{"compound": "additional C atom in a-Ti₄₂Si₈N₅₀", "system": "in one cell, at the highest saddle of the easiest endless path, with nearby atoms N 1.33, Ti 2.09, Ti 2.15, Ti 2.22 Å away, without zero-point energy", "method": "DFT-r2SCAN", "remark": "not checked against measurements; a site's energy may be too low, if the glass itself settled; for H in metallic glasses such barriers are mostly above the measured ones; a learned potential made the glass", "E_a for diffusion [eV]": 2.92}
{"compound": "AuAl2", "space_group": "Fm-3m", "system": "fluorite-type structure, in tension along [110], other stresses relaxed", "method": "RPBE", "true stress at 15% tensile strain [GPa]": 11.9, "true stress at 17.5% tensile strain [GPa]": 12.1, "true stress at 20% tensile strain [GPa]": 12.1, "true stress at 22.5% tensile strain [GPa]": 12.0, "true stress at 25% tensile strain [GPa]": 11.8}
{"compound": "Ni₅Ge₃", "space_group": "C2/c, no. 15", "system": "r2SCAN-relaxed structure, c < b < a", "method": "r²SCAN+SOC + Boltzmann transport with a constant mean free path", "remark": "not checked against measurements", "Δρ_⊥/ρ_0 (orbital, averaged over three axes, Bλ = 100 T·nm) [%]": 3.9, "Δρ_⊥/ρ_0 (orbital, averaged over three axes, Bλ = 1000 T·nm) [%]": 87, "orbital LMR at B × MFP = 100 T nm (mean of three axes) [%]": 2.0, "orbital LMR at B × MFP = 1000 T nm (mean of three axes) [%]": 35}
{"compound": "gas-phase dissociative electron attachment e⁻ + InMe2Br → InMeBr + CH3⁻", "method": "r²SCAN-D4//ωB97X-D3(BJ)", "remark": "not checked against measurements", "0 K thermochemical threshold energy [eV]": 2.48}
{"compound": "perovskite SrSnO3", "system": "stress-free, space group Pnma", "method": "r²SCAN+rVV10", "remark": "not checked against measurements", "shortest pseudocubic lattice constant [Å]": 4.034, "middle pseudocubic lattice constant [Å]": 4.039, "longest pseudocubic lattice constant [Å]": 4.039, "V_f.u. [Å3]": 65.81, "greatest distance of any atom from its ideal site [Å]": 0.40}
{"compound": "bare Cu(111) slab", "system": "reaction C5HF6O2* + H2O → Hhfac + OH* at a full inhibitor layer of hexafluoroacetylacetone (enol) (bound by Hhfac → C5HO2F6* + ½ H2; 2.7 per nm²), cell footprint 1.48 nm², gas pressure set to 10 Pa", "method": "transition-state theory on r²SCAN+rVV10", "remark": "this method missed its lab check on layers' densities and losses", "Arrhenius activation energy for desorption of the gaseous product at 250 °C [eV]": 0.68, "log10(A_des / s⁻¹) for the gaseous product at 250 °C": 19.6, "log10(k_des/s⁻¹) of the gaseous product at 250 °C": 13.0, "log10 of the reaction probability per surface collision at 250 °C": -6.3}
{"compound": "HCl-dosed SiO₂ (101) surface (α-cristobalite, initially 4.9 ≡Si-OH per nm², all single silanols) after adsorption of 1.2 HCl per nm²", "system": "1.63 nm² slab cell", "method": "rev-vdW-DF2//r²SCAN+rVV10", "vacuum level shift relative to the unmodified surface, referenced to the electrostatic potential deep in the slab [eV]": 0.26}
{"compound": "bare Ru(0001) slab", "system": "reaction Hf(OtBu)4 → C16H35HfO4* + H* (by C-H scission; Hf(OtBu)4 = tetrakis(tert-butoxo)hafnium) at a full inhibitor layer of trimethoxy(propyl)silane (bound by Si(nPr)(OMe)3 → SiC6H15O3* + ½ H2; 1.9 per nm²), in-plane cell area 1.57 nm²", "method": "optB88-vdW//r²SCAN+rVV10", "remark": "not checked against measurements; an unconfirmed saddle; the inhibitors move aside, over an unknown barrier", "transition-state energy relative to the separated reactants [eV]": 0.28, "ΔE‡ (from the adsorbed state) [eV]": 1.61, "ΔE_TS = E_TS(with inhibitor) − E_TS(without inhibitor), best site on each surface [eV]": 2.00}
{"compound": "TaOF₂ + F⁻ channel of DEA to gaseous TaOF₃", "method": "r²SCAN-D4//ωB97X-D3(BJ)", "remark": "not checked against measurements", "0 K thermochemical threshold energy [eV]": 3.30}
{"compound": "Mn at the bcc Mo Σ11 (113)[1-10] symmetric tilt boundary", "system": "one segregated atom for every 0.99 nm² of boundary", "method": "RPBE", "remark": "the same calculation in r2SCAN missed its lab check", "E_seg,min (from a bulk Mo substitutional site, negative if bound) [eV]": -0.89}
{"compound": "La3Ga4Cl", "space_group": "I4/mcm", "system": "r2SCAN structure", "method": "DFT-HSE06", "average carrier speed at the Fermi level [×10⁵ m/s]": 5.51}
{"compound": "N dangling bond (backed by two Si) with added H near the interface of SiO2 on Si3N4", "system": "2.9 Å from interface 2 on the amorphous Si₃N₄ side", "method": "DFT-r2SCAN", "remark": "one site in one model; a lower structure may be missing; not checked against measurements", "hydrogen binding energy (positive when bound, relative to the free atom) for a charge-conserving reaction at q = 0 [eV]": 4.80, "E_bind of H (isolated-atom reference, positive = stable against loss of the atom), E_F at the amorphous Si₃N₄ VBM [eV]": 4.80, "binding energy of H relative to a free H atom (positive if bound), Fermi level at midgap of amorphous Si₃N₄ [eV]": 3.77, "energy required to remove the H atom to a free atom, with the Fermi level at the CBM of amorphous Si₃N₄ [eV]": 1.99}